First-principles data

1. Ti₂PbBaO₆ (space group I4mm): PBE (remark: doubtful) electron effective mass 0.90 electron masses
2. InAl4GaN6 (space group P3m1): PBE electron effective mass 0.33 electron masses
3. gamma-Zn3P2O8 (space group P21/c), +2% uniaxial strain along [010]: LDA electron effective mass 0.42 electron masses
4. Sb2SSeTe (space group R3m): revPBE+D3(BJ) electron effective mass 0.30 electron masses